Simulation summary

amorphous InGaZnO4 quenched at 270 K/ps, Ga atom (neighbours O at 1.77, 1.85, 1.89 and 1.91 Å; nearest metal Ga at 2.98 Å; 2.09 Å from the defect) at an O vacancy (charge +2; the missing O was bonded to 1 In and 2 Ga; nearest metals Ga at 1.6 Å, Ga at 2.1 Å, In at 2.3 Å, In at 3.3 Å and Zn at 3.6 Å) | LAK on r²SCAN geometries (remark: such values missed their lab check; a learned potential made the glass; includes a lasting rearrangement of the glass) | ⁷¹Ga QCC (C_Q): -28.6 MHz | electric field gradient asymmetry parameter: 0.67